Computed values

Within r²SCAN+rVV10, the band of the Hf-O stretch of O bonded to Hf and Ti (mixed with the Hf-O stretch of OH bonded to Hf; one mode per cell) at the reacting site after the step Hf-O-H* + Ti(OMe)4 → Hf-O-Ti(OMe)3* + MeOH (earlier: HfCl4 binds at O-H and loses Cl as HCl, then H2O replaces the grafted group's Cl with OH, releasing HCl (three times)) on α-cristobalite SiO₂(101) surface with 4.9 single silanol groups per nm² (cell area 1.6 nm²) (remark: the product may have lower forms) is found to have a mean length of the stretching bonds of 2.075 Å and a Cartesian force constant between the bond's two atoms (along the bond) of 8.1 eV/Å².